At the optB88-vdW//rev-vdW-DF2 level, the surface reaction CH3OH* → CH2OH* + H* over Rh(111) in the presence of 1.3 adsorbed acac groups per nm² (1.57 nm² cell, acac: acetylacetonate) (remark: the same calculation in rev-vdW-DF2 missed its lab check on clean surfaces' barriers) shows a forward barrier Ea,fwd, referenced to the adsorbed reactant of 0.76 eV and a reverse activation energy relative to the separately adsorbed products of 0.64 eV.